DFT results

Q: What does r2SCAN with spin-orbit coupling give for kesterite Cu2ZnSiTe4?
A: The overall uniaxial spin fraction at the valence band maximum in r²SCAN is 50 %, the conduction-band-edge spin splitting calculated with r²SCAN is 0.000 meV, the linear-in-k spin-splitting parameter of the conduction band edge from r²SCAN is 0.26 eV Å, the r2SCAN Rashba fraction of the CBM spin texture is 45 %, the fraction of the CBM spin texture along a single axis (r2SCAN) is 69 % and the overall proportion of CBM spin polarization along one axis from r2SCAN is 35 %.

Task: estimate the DFT-r2SCAN result for Cs2MnF5 (P4/mmm).
Answer: highest magnetic moment on any atom 3.23 Bohr magnetons, saturation magnetic polarisation Js 0.00 T and E(lowest non-FM order) − E(FM) -51 meV per magnetic atom

Task: estimate the DFT-r2SCAN result for the (130) facet of orthorhombic W3NiB3 (Cmcm, orthorhombic) (no spin).
Answer: E_surf 3.04 J/m^2

Q: What does r2SCAN, from the Fermi surface give for orthorhombic Ti2AlGe3 (Amm2, orthorhombic)?
A: The average plasma frequency is 3.08 eV.